crystal; symmetry; case; functional; remark; result
MgAg₃; #44; -; EAM (force field); doubtful: it relaxed to a cell whose proportions differ from the given one's by over 8%; "transverse elastic wave velocity in the polycrystal 1.697 km/s; ΘD (elastic) 216.6 K"
CrTaSe₄; #31; -; LDA; -; "N(E) within ~0.4 eV of EF 0.438 states/eV per atom; degree of spin polarisation around EF 15.11 %; highest spin magnetic moment among all atomic sites 2.370 μB"
ordered CaSe₀.₅Te₀.₅; #160; Br replacing Se (BrSe), 25% Br; HSEsol; -; computed ε(lowest unoccupied) − ε(highest occupied) 0.000 eV
RuNiGe2; P21; (001) surface, 9.5 Å film; PBEsol; -; "mean nearest-neighbour distance 2.385 Å; distance between the top and bottom atomic planes of the slab 8.913 Å; minimum distance between any two atoms 2.346 Å"